Computed values

amorphous SiO2 with 4.1 OH/nm², reaction O-H* + HfCp(NMe2)3 → O-Hf(C5H5)(NMe2)2* + HNMe2 (HfCp(NMe2)3 = (cyclopentadienyl)tris(dimethylamido)hafnium) at a full inhibitor layer of pivalic acid (bound by tBuCOOH + OH* → C5H9O2* + H2O; 2.8 per nm²), A = 1.45 nm², P = 10 Pa; transition-state theory on optB88-vdW//r²SCAN+rVV10 (remark: not checked against measurements; a spectator ligand has slipped on or left its metal; one patch of a glass that a learned potential made; the slab has a lower form; with estimated vibrations); Arrhenius activation energy of the reaction from the adsorbed state (250 °C): 1.42 eV; log10 of the rate constant of the reaction from the adsorbed state in s⁻¹ (250 °C): -4.5; log10 of the reverse rate constant in s⁻¹ (250 °C): 10.0; log10 of the reaction probability per collision (250 °C): -12.5